Computed values

Formula  Space group  Case  Theory  Remark  Result
TaW₄Ir₅  P4/mmm  (1 1 0) surface plane, 3.9 Å film  PET-OMat-S (machine-learned potential)  -  surface energy σ 2.99 J/m²
Hf4FeCu3  Pmmm  Pd substituting for Cu (next to 4 Cu, 2 Fe and 8 Hf), 1 in 12  PET-MAD-S 1.6 (machine-learned potential)  -  substitution energy -0.84 eV
CaMgAgGa  F-43m  (110) surface, 7.3 Å film  HSE06  doubtful: it includes the strain energy of another functional's geometry  surface energy σ 0.70 J/m²
MgAg₂MnO₄  P2/m  neutral vacancy on the Ag sublattice (V_Ag) (site 1 of 2), 32-atom cell  r2SCAN  -  mean radial displacement of the defect's first coordination shell (positive outward) 0.064 Å; maximum host-atom displacement 0.079 Å